[DFT (LDA)] Al4CuRu (P4/mmm, #123), neutral C at an interstitial site, supercell size: 24 atoms, reference: pure elements (remark: doubtful: it includes the strain energy of another functional's geometry): ΔEf = 1.10 eV
[DFT (r2SCAN)] (001) rutile hafnia surface, 8.0 Å thick film (remark: doubtful: it includes the strain energy of another functional's geometry): E_surf = 2.33 J m-2
[vdW-DF2] SSeTi (P3m1, #156), sheet, N = 2 layers (remark: doubtful): work function Φ = 5.69 eV
[DFT (PBE)] In2GaP2Sb (P3m1), (11-20) surface, 6.4 Å film: nearest-neighbor distance averaged over all atoms = 2.538 angstrom, z_max − z_min of the slab's atomic positions = 5.314 angstrom, minimum nearest-neighbour distance = 2.395 angstrom
[DFT (r2SCAN)] Pt3Pd3GeSi2 (P31m), neutral Si-on-Pd antisite, 27-atom cell: average DOS within approximately ±0.4 eV of the Fermi level = 0.282 states/eV per atom
[r2SCAN+rVV10] TaWS3Te (P3m1), neutral S interstitial, 24-atom cell: maximum host-atom displacement = 0.408 angstrom
[HSE06@PBE] Al2GaP3 (P3m1, #156): theoretical lowest direct band-gap energy E_dir = 2.842 eV
[PET-OMat-S+D3(BJ) (machine-learned potential)] laitakarite (Bi4Se3) (R-3m, #166), neutral Bi-on-Se antisite defect (6-fold site), supercell of 28 atoms, under selenium-rich conditions: ΔEf = 1.71 eV